{"formula": "Sc3Au2Zn4", "sg": "C2/m, no. 12", "xc": "DFT-r2SCAN", "spectral width of the hyperbolic regime [eV]": 0.00, "mean imaginary dielectric constant ε₂ due to interband transitions at wavelengths of 800 to 2500 nm": 36}
{"formula": "C12H10ClN3O4", "sg": "P-1, no. 2", "xc": "r2SCAN+rVV10", "convex hull distance ΔE_hull [meV atom⁻¹]": 347, "cohesive energy [eV/atom]": 4.98, "mass per unit volume [g/cm^3]": 1.68}